Crystal  Space group  Functional  Remark  Result  measured
Hf2BC  Amm2  rVV10  -  density of states N(E) averaged over approximately E_F ± 0.2 eV 0.334 states/eV per atom; ⟨v_F⟩ 5.017 10⁵ m/s  -
VBr2  P-3m1  rVV10  -  maximum phonon frequency at Γ (simulation cell) 244.2 cm⁻¹; maximum atom-resolved spin moment 2.686 μB  -
Ba4SeSH4  Cmmm  hybrid DFT (HSE06)  -  calculated density 4.686 g/cc; mean nearest-neighbor separation 2.789 Å; a 5.843 Å; b-axis lattice constant 13.79 Å; c 5.844 Å; average nearest-neighbor distance around Se (CN = 8) 3.446 Å  -
MnAu4  I4/m  DFT (LDA)  -  calculated energy band gap 0.0 eV  -
ordered GaP0.2As0.8  I-4m2  DFT-PBEsol  -  formation energy -0.3 eV atom⁻¹  -
La2RhCuC  P4/mmm  vdW-DF2  without LO-TO splitting  highest optical phonon frequency at Γ 634 cm⁻¹  -
MnSe  Cmc21  DFT-PBEsol  -  calculated energy band gap 1.3 eV  MnSe (NaCl type, Fm-3m): band gap = 2.5 eV
La2RuGe  Amm2  rMS-RPBEl  -  density of states N(E) averaged over approximately E_F ± 0.2 eV 0.647 states/eV per atom; ⟨v_F⟩ 3.506 10⁵ m/s  -